Calculated properties

Q: What does r2SCAN give for AgCaGa₄ [Cmcm]?
A: The shear modulus μ is 28.7 GPa, the Young's modulus E is 74.8 GPa, the Poisson's ratio is 0.30, the density is 6.10 g/cm3, the bulk modulus is 62.8 GPa and the elastic anisotropy (universal index) is 0.49.

Task: estimate the r²SCAN+rVV10 result for C₁₈H₃₀O₂ [P1̄].
Answer: shear modulus μ 6.1 GPa, Young's modulus E 15.6 GPa, Poisson's ratio 0.28, density 1.19 g/cm3, bulk modulus 11.6 GPa and elastic anisotropy (universal index) 2.1